Calculated properties

| crystal | symmetry | system | method | remark | result |
|---|---|---|---|---|---|
| MoCS | Cmc2$_{1}$, orthorhombic | - | r2SCAN-L | - | density of states N(E) averaged over approximately E$_{F}$ ± 0.2 eV 0.210 states/eV per atom |
| InAu$_{2}$SbBi$_{2}$ | - | (11-20) surface slab, slab thickness of about 9 Å, indexed in the ordered cell, In atoms nearest the surface replaced with Sn | HSE06 hybrid DFT | - | density of states N(E) averaged over approximately E$_{F}$ ± 0.2 eV 0.371 states/eV per atom |
| (11-20)-oriented IrRhNi$_{2}$Al$_{4}$ surface | R-3m, rhombohedral | film thickness 10.4 Å | r2SCAN+rVV10 | - | density of states N(E) averaged over approximately E$_{F}$ ± 0.2 eV 0.386 states/eV per atom |
| Ti2TaZn | P4/mmm | (110) surface, 9.1 Å film | AM05 | doubtful: the cells may differ in a second way, such as a distortion that only some of them made, so their differences needn't come from the stated change | density of states N(E) averaged over approximately E$_{F}$ ± 0.2 eV 1.405 states/eV per atom |
| (11-20)-oriented AuInSb surface | P3m1, trigonal | film thickness 12.2 Å | DFT-LDA | - | density of states N(E) averaged over approximately E$_{F}$ ± 0.2 eV 0.467 states/eV per atom |
| (1 1 0)-oriented TaAu$_{4}$ surface | I4/mmm, tetragonal | film thickness 8.2 Å | r2SCAN+D3(BJ) | - | density of states N(E) averaged over approximately E$_{F}$ ± 0.2 eV 0.557 states/eV per atom |
| SrMgAg$_{2}$Ga$_{2}$ | - | (10-10) surface slab, film thickness ~12 Å | r2SCAN meta-GGA | doubtful | density of states N(E) averaged over approximately E$_{F}$ ± 0.2 eV 0.503 states/eV per atom |
| (1 0 0)-oriented In$_{5}$N$_{2}$P$_{2}$Sb surface | I-4m2, tetragonal | film thickness 5.9 Å | DFT-LDA | - | density of states N(E) averaged over approximately E$_{F}$ ± 0.2 eV 0.139 states/eV per atom |
| Ti$_{3}$Sn | - | (110) surface slab, film thickness ~10 Å | DFT-LDA | - | density of states N(E) averaged over approximately E$_{F}$ ± 0.2 eV 1.365 states/eV per atom |
| CaScTaIr$_{2}$ | - | (100) surface slab, ≈9 Å thick, Ir → Rh substitution at the outermost Ir sites | DFT (PBEsol) | - | density of states N(E) averaged over approximately E$_{F}$ ± 0.2 eV 0.817 states/eV per atom; spin polarization P close to the Fermi level 4.59 %; largest on-site spin moment 0.224 Bohr magnetons |
| (1 0 0)-oriented CaZn$_{2}$GaAl surface | I-4m2, tetragonal | film thickness 6.1 Å | HSE06 hybrid DFT | - | density of states N(E) averaged over approximately E$_{F}$ ± 0.2 eV 0.474 states/eV per atom |
| LaTaSi$_{3}$ | - | (11-20) surface slab, slab thickness of about 9 Å, indexed in the ordered cell, Si atoms nearest the surface replaced with Ga | HSE06 hybrid DFT | - | density of states N(E) averaged over approximately E$_{F}$ ± 0.2 eV 0.476 states/eV per atom |